cubic MgAl$_{2}$S$_{4}$ (magnesium thioaluminate) (Fd$\bar{3}$m), neutral antisite Al on the Mg sublattice (AlMg), 28-atom supercell, elemental reference states by PBE (remark: doubtful: it includes the strain energy of another functional's geometry) => defect formation energy 1.7 eV
VSnS$_{4}$, 2D sheet by PBE => density of states within about 0.4 eV of the Fermi level 0.499 states/eV per atom, spin polarisation near the Fermi level 54.14 %, largest spin moment on one atom 0.780 μB
tetragonal KSn$_{2}$Cl$_{5}$ (I4/mcm) by PBE => volume 30 Å³ per atom
monoclinic KAgSiO$_{3}$ (001) (C2/c), 7.5 Å thick film by PBEsol => mean distance to the nearest neighbour 1.871 Å, distance between the film's outermost nuclei 6.511 Å, shortest distance between two atoms 1.581 Å
NbWS2Se2 (P-6m2), Sb substituting for S, 1 in 8 by r2SCAN+D3(BJ) => density of states within about 0.4 eV of the Fermi level 0.377 states/eV per atom
GeSiO4 (Pmn21), (100) surface, 7.0 Å film by HSE06@PBE => electron affinity 5.5 eV
monoclinic SnSi$_{5}$Ge$_{3}$C$_{3}$ (Pm) by PBEsol => bulk modulus 103 GPa
CoICl, 2D sheet by PBE (remark: doubtful) => energy of mixing from CoCl2 and CoI2 as such sheets 36.39 meV/atom